First-principles data

Formula	Case	Method	Remark	ΔE_el(separated reactants → product complex) [kJ/mol]
the aqueous cleavage of the Si-O bond of Si(OH)3-OH by HF2⁻	3 further explicit waters, etchant at 1 mol/L, associative path	ωB97M-V/SMD//B3LYP-D4	this method missed its lab check	-72.1
the aqueous cleavage of the Si-N bond of Si(NHSiH3)2F-NHSiH3 (a cluster model of silicon nitride) by OH⁻ with N(CH3)4⁺	3 further explicit waters, etchant at 1 mol/L, its parts already together, associative path	ωB97M-V/SMD//B3LYP-D4	this method missed its lab check	-106.9
scission of the Si-N bond of Si(NH2)2F-NHSiH3 (a Si3N4 model cluster) by OH⁻ in aqueous solution	1 M etchant, 2 more waters treated explicitly, associative channel	ωB97M-V/SMD//B3LYP-D4	this method missed its lab check	-93.8
H3PO4-mediated Si–O bond hydrolysis in Si(OH)3–OSiF3 (SiO2 cluster model) in water	1 M etchant, 3 more waters treated explicitly, associative channel	ωB97M-V/SMD//B3LYP-D4	this method missed its lab check	-32.6
the aqueous cleavage of the Si-O bond of Si(OH)2-O in the ring Si(OH)2O(SiH2O)3 (a cluster model of SiO2) by water	3 further explicit waters, in pure water, associative path	ωB97M-V/SMD//B3LYP-D4	this method missed its lab check	-31.3
aqueous cleavage of the Si-N bond of Si(NH2)2F-NHSiH3 (a cluster model of silicon nitride) by HO2⁻ (keeping its O-O bond)	1 M etchant, 3 more waters treated explicitly, associative channel	ωB97M-V/SMD//B3LYP-D4	this method missed its lab check	-104.8
scission of the Si-N bond of Si(NH2)3-NHSiH3 (a Si3N4 model cluster) by NH2O⁻ in aqueous solution	1 M etchant, 3 more waters treated explicitly, associative channel	ωB97M-V/SMD//B3LYP-D4	this method missed its lab check	-74.4
aqueous cleavage of the Si-O bond of Si((CH2)3NH2)(OH)2-OSiH3 (a cluster model of a low-k film or a silane's monolayer) by water	associative mechanism, in pure water, 3 extra water molecules treated explicitly	ωB97M-V/SMD//B3LYP-D4	this method missed its lab check	-38.1
breaking of the Si–N linkage by the OH⁻ ion in water for hydrogen-rich nitride or polysilazane modeled as the SiH(NH2)2-NHSiH3 cluster	1 M etchant, 3 more waters treated explicitly, associative channel	ωB97M-V/SMD//B3LYP-D4	this method missed its lab check	-93.8
NH3-induced splitting of the Si–N bond in a water-solvated silicon nitride cluster (Si(NH2)3-N(SiH3)2)	1 M etchant, 3 more waters treated explicitly, associative channel	ωB97M-V/SMD//B3LYP-D4	this method missed its lab check	-49.0
the aqueous cleavage of the Si-N bond of Si(NH2)3-NH2 (a cluster model of silicon nitride) by HF2⁻ with NH4⁺	3 further explicit waters, etchant at 1 mol/L, its parts already together, associative path	ωB97M-V/SMD//B3LYP-D4	this method missed its lab check	-153.5
aqueous cleavage of the B-N bond of B(OH)2-NHB(NH2)2 (a cluster model of boron nitride) by water	associative mechanism, in pure water, 3 extra water molecules treated explicitly	ωB97M-V/SMD//B3LYP-D4	this method missed its lab check	-59.4
Si–O scission by H3PO4(aq) in the Si(OH)3-OAs(OH)2 cluster representing As-doped oxide	1 M etchant, 3 more waters treated explicitly, associative channel	ωB97M-V/SMD//B3LYP-D4	this method missed its lab check	-58.9
Ga–P bond cleavage in GaCl2(H2O)-PH2 (a cluster model of GaP) by HCl in aqueous solution	extra explicit H2O: 3, etchant: 1 mol/L, preassociated, pathway: metal binds incoming ligand first	ωB97M-V/SMD//B3LYP-D4	this method missed its lab check; includes the metal's uptake of water; the metal may hold too few waters	-81.5
scission of the Si-N bond of Si(NHSiH3)(NH2)2-NHSiH3 (a Si3N4 model cluster) by OH⁻ in aqueous solution	1 M etchant, 3 more waters treated explicitly, associative channel	ωB97M-V/SMD//B3LYP-D4	this method missed its lab check	-90.2
Si-C cleavage by HF2⁻(aq) in SiF3-CH(SiH3)2 (cluster model for SiC or SiCO)	1 M etchant, 3 more waters treated explicitly, associative channel	ωB97M-V/SMD//B3LYP-D4	this method missed its lab check	-196.0
the aqueous cleavage of the Al-O bond of Al(OH)F(H2O)-OAl(OH)2(H2O) (a cluster model of Al2O3) by HF2⁻	3 further explicit waters, etchant at 1 mol/L, a path on which the metal first binds the new group	ωB97M-V/SMD//B3LYP-D4	this method missed its lab check; includes the metal's uptake of water; the metal may hold too few waters; forms with a further bridge, which can be much lower, were left out	-149.4
F⁻-induced Si–Si bond scission in the silicon model cluster Si(SiH3)2(OH)–SiH3 in water	no further explicit waters, etchant at 1 mol/L, associative path	ωB97M-V/SMD//B3LYP-D4	this method missed its lab check; with so few waters the separated reactants lie too high, so the etchant seems too reactive	-131.3
aqueous Si(OH)2F-OSi(OH)3 + H2F3⁻ reaction (Si–O cleavage, SiO2 cluster model)	1 M etchant, 3 more waters treated explicitly, associative channel	ωB97M-V/SMD//B3LYP-D4	this method missed its lab check	-106.1
the aqueous cleavage of the Si-N bond of Si(NH2)2(OH)-N(SiH3)2 (a cluster model of silicon nitride) by HF with H3O⁺	3 further explicit waters, etchant at 1 mol/L, its parts already together, associative path	ωB97M-V/SMD//B3LYP-D4	this method missed its lab check	-213.7
aqueous-phase hydrolysis of the Si-O linkage by H3O⁺ in the Si(OH)3-OSi(OH)F2 cluster representing SiO2	1 M etchant, 3 more waters treated explicitly, associative channel	ωB97M-V/SMD//B3LYP-D4	this method missed its lab check; probably too high, as the hydronium must stay beside the bond	-33.6
aqueous cleavage of the Si-N bond of Si(NH2)2-NH in the ring Si(NH2)2NH(SiH2NH) (a cluster model of silicon nitride) by F⁻	1 M etchant, 3 more waters treated explicitly, associative channel	ωB97M-V/SMD//B3LYP-D4	this method missed its lab check	-143.6
hydrolytic Si–O bond cleavage in the hafnium silicate cluster Si(OH)3-OHf(OH)3 with aqueous H3O⁺ as the acid	1 M etchant, 3 more waters treated explicitly, associative channel	ωB97M-V/SMD//B3LYP-D4	this method missed its lab check; includes the metal's uptake of water; the metal may hold too few waters; forms with a further bridge, which can be much lower, were left out	-126.6
the aqueous cleavage of the Si-O bond of Si(CH3)(OH)2-OSiH3 (a cluster model of a low-k organosilicate) by HF with H3PO4	3 further explicit waters, etchant at 1 mol/L, its parts already together, associative path	ωB97M-V/SMD//B3LYP-D4	this method missed its lab check	-53.9